Calculated properties

1. bare TiN(100) slab, reaction Mo(CO)6 → Mo(CO)5* + CO* at a full inhibitor layer of pyrrole (bound by pyrrole → C4H4N* + ½ H2; 3.9 per nm²), lateral cell area 1.78 nm², under 10 Pa of gas: transition-state theory on optB88-vdW//r2SCAN+rVV10 (remark: not checked against measurements; from a constrained structure, not a true saddle; the inhibitors move aside, over an unknown barrier; the product can fall back, so it assumes a further step that takes 1 s; with estimated vibrations) log10(r_net / s⁻¹) per site at 150 °C, competing reactions neglected -20.2, log10(r_net / s⁻¹) per site at 250 °C, competing reactions neglected -18.1, log10(r_net / s⁻¹) per site at 350 °C, competing reactions neglected -17.7
2. amorphous HfO2 surface with an OH density of 6.7 nm⁻², reaction O-H* + Hf(NMe2)4 → O-Hf(NMe2)3* + HNMe2 (Hf(NMe2)4 = tetrakis(dimethylamido)hafnium) at a full inhibitor layer of pyrrole (bound by pyrrole + OH* → C4H4N* + H2O; 3.3 per nm²), less one molecule per cell,, lateral cell area 1.19 nm², under 10 Pa of gas: transition-state theory on rev-vdW-DF2//r2SCAN+rVV10 (remark: not checked against measurements; one patch of a glass that a learned potential made; the top may be a constrained point on the way into the layer; with estimated vibrations) activation energy of the reaction from the adsorbed state, from the local Arrhenius slope at 250 °C 0.24 eV, log10 of the rate constant from the adsorbed state in s⁻¹ at 250 °C 6.7, log10 of the reverse rate constant in s⁻¹ at 250 °C 2.6, decadic logarithm of the reaction probability per incident molecule at 250 °C -4.7
3. bare Ru(0001) surface, dicarbonyl(cyclopentadienyl)cobalt adsorbed on a full inhibitor layer of acetic acid (bound by AcOH → C2H3O2* + ½ H2; 7.6 per nm²), 1.57 nm² of surface per supercell: r2SCAN+rVV10 (remark: not checked against measurements) molecular adsorption energy (negative if bound) -0.48 eV
4. bare W(110) surface, reaction [C3H4F3S]* + MoCl5 → Cl* + [C3H4F3S]MoCl4* at a full inhibitor layer of CF3C2H4SH (bound by CF3C2H4SH → C3H4SF3* + ½ H2; 6.1 per nm²), less one molecule per cell,, 1.48 nm² of surface per supercell: r2SCAN+rVV10 (remark: not checked against measurements; the reference layer relaxed to a lower form; the top may be a constrained point on the way into the layer) ΔE_TS (vs. separated reactants) 0.20 eV
5. OH-terminated α-cristobalite SiO2(101) (single silanols, 4.9 OH/nm²), reaction Mo(PhEt)2 → Mo(PhEt)* + PhEt (Mo(PhEt)2 = bis(ethylbenzene)molybdenum), 1.63 nm² of surface per supercell: rev-vdW-DF2//r2SCAN+rVV10 (remark: r2SCAN+rVV10 missed its lab check on barriers; a lower path may exist; the products lie above the transition state) energy barrier with respect to the adsorbed state 2.43 eV, ΔE_TS (vs. separated reactants) 1.56 eV
6. bare Cu(111) surface, reaction [C8H17O3P]H* + RuO4 → [C8H17O3P]RuO3(OH)* at a full inhibitor layer of octylphosphonic acid (bound by OctPO3H2 → PC8H18O3* + ½ H2; 5.4 per nm²), less one molecule per cell,, 1.48 nm² of surface per supercell: r2SCAN+rVV10 (remark: the reference layer relaxed to a lower form) reacting H-O distance at the transition state (shorter of two) 1.18 Å, larger reactive H-O separation at the transition state 1.24 Å, r‡(Ru–O) for the reacting atoms 2.82 Å